Simulation summary

## Ta2AsS10 (space group P21212)
DD-r2SCANH with spin-orbit coupling results
DD-r²SCANH direct–fundamental gap difference Eg,dir − Eg: 0.08 eV

## ordered Mg0.5Zn0.5O (space group I-42d, tetragonal)
DD-r2SCANH with spin-orbit coupling results
DD-r²SCANH direct–fundamental gap difference Eg,dir − Eg: 0.00 eV

## CsYP4O12 (space group C2/c, monoclinic)
DD-r2SCANH with spin-orbit coupling results
DD-r²SCANH direct–fundamental gap difference Eg,dir − Eg: 0.04 eV

## Ba3Lu4O9 (space group R3, rhombohedral)
DD-r2SCANH with spin-orbit coupling results
DD-r²SCANH direct–fundamental gap difference Eg,dir − Eg: 0.00 eV

## Sc3AlO6 (space group R-3)
DD-r2SCANH results
DD-r²SCANH direct–fundamental gap difference Eg,dir − Eg: 0.05 eV

## warwickite MgScO(BO3)
DD-r2SCANH results
DD-r²SCANH direct–fundamental gap difference Eg,dir − Eg: 0.00 eV

## NaScTe2 (space group R-3m)
DD-r2SCANH with spin-orbit coupling results
DD-r²SCANH direct–fundamental gap difference Eg,dir − Eg: 0.61 eV

## Cs2LiNbSe4 (space group Fddd, orthorhombic)
DD-r2SCANH with spin-orbit coupling results
DD-r²SCANH direct–fundamental gap difference Eg,dir − Eg: 0.00 eV